Computed values

Task: estimate the r²SCAN with semicore states result for an O atom (bonded to 2 In and 1 Ga at 1.84 to 2.29 Å) in amorphous InGaZnO4 (cooled at 270 K/ps) (defect-free, quenched sample 6) (remark: such values missed their lab check; a learned potential made the glass).
Answer: C_Q (e²qQ/h) of ¹⁷O 5.92 MHz